When thermal ALD of ZrSi2 on Si-terminated ZrSi2(021) (axes c < a < b) from ZrCpCl3, then SiH3N(CH3)2 (doses: 10 Pa for 2 s then 100 Pa for 10 s, with 5 s purges) is calculated with a mean-field microkinetic model on RPBE//rev-vdW-DF2 (worse than guessing on published processes) (remark: this model missed its lab check; the model has no sink for the precursor's carbon, so any that stays limits growth; saturation is unsure, as dense layers rebuild the surface; no growth of ZrSi2; that may be false, as this functional puts deposition too far uphill), the net Si loading per cycle at T = 400 °C is 0.00 atoms/nm² and the net Zr loading per cycle at T = 400 °C is 0.00 atoms/nm².

When thermal ALD of TiSi on Si-terminated TiSi(210) (axes b < c < a) from Ti(N(CH3)2)3Cp, then SiH2I2 (doses: 10 Pa for 2 s then 100 Pa for 10 s, with 5 s purges) is calculated with a mean-field microkinetic model on optB88-vdW//rev-vdW-DF2 (worse than guessing on published processes) (remark: this model missed its lab check; the model has no sink for the precursor's carbon, so any that stays limits growth; some by-products' volatility is assumed; no growth of TiSi, with solid SiC favoured; that may be false, as this functional puts deposition too far uphill; the cycles swing, perhaps falsely, and their mean is taken), the net Si loading per cycle at T = 400 °C is 0.11 atoms/nm² and the net Ti loading per cycle at T = 400 °C is 0.057 atoms/nm².

We ran a mean-field microkinetic model on RPBE//rev-vdW-DF2 (worse than guessing on published processes) on thermal ALD of TiSi2 on Si/Ti-terminated C54-TiSi2(131) (axes a < b < c) from Ti(N(CH3)2)4, then SiH3N(CH3)2 (doses: 10 Pa for 2 s then 100 Pa for 10 s, with 5 s purges) (remark: this model missed its lab check; the model has no sink for the precursor's carbon, so any that stays limits growth; saturation is unsure, as dense layers rebuild the surface; no growth of TiSi2; that may be false, as this functional puts deposition too far uphill) and found that its net Si loading per cycle at T = 200 °C is 0.00 atoms/nm², its net Ti loading per cycle at T = 200 °C is 0.00 atoms/nm², its net Si loading per cycle at T = 300 °C is 0.00 atoms/nm², its net Ti loading per cycle at T = 300 °C is 0.00 atoms/nm², its net Si loading per cycle at T = 400 °C is 0.00 atoms/nm² and its net Ti loading per cycle at T = 400 °C is 0.00 atoms/nm².